First-principles data

Sn4P4I3Br in Cm; rev-vdW-DF2 (remark: doubtful: it includes the strain energy of another functional's geometry); mixing enthalpy with respect to Cm SnPI and Cm SnPBr: -1.761 meV per atom